First-principles data

| Formula | Space group | Case | Theory | Remark | Result |
|---|---|---|---|---|---|
| α-Al2O3 | R-3c | Fe on Al's site, charge +1, 2 unpaired electrons, no free-carrier scattering, 1e20 defects/cm³, averaged over directions | HSE06 (partly with r²SCAN force constants) + T-matrix and Boltzmann transport | the same calculation in r2SCAN missed its lab check on dopants that give free carriers; the defect's scattering is probably a little low; leaves out scattering by the defect's spin or reorientation; the change in the bonds probably reaches beyond the atoms calculated | κ_lat at 300 K with boundary scattering (L = 20 nm) 11.7 W/(m K); κ_lat at 300 K with boundary scattering (L = 100 nm) 18.9 W/(m K); κ_lat at 300 K with boundary scattering (L = 1000 nm) 27.8 W/(m K) |
| GaAl3P4 | P-43m | interstitial Zn (Zn_i), ordered alloy | r²SCAN with HSE06 band edges | a lower state may be missing; the guest may have taken a host atom's site | (0/+2) charge transition level above the VBM 1.41 eV; (0/+2) charge transition level below the CBM 0.90 eV |